Computed values

| formula | theory | remark | activation energy (Ea) relative to the adsorbed reactant state [eV] | Ea,app (from the gas-phase reactant) [eV] |
|---|---|---|---|---|
| reaction TiCpCl3* → TiCl3* + (Cp)* on Si-terminated C54-TiSi2(111) | r²SCAN+rVV10//rev-vdW-DF2 | the same calculation in rev-vdW-DF2 missed its lab check; DFT didn't follow the whole path | 1.06 | 0.46 |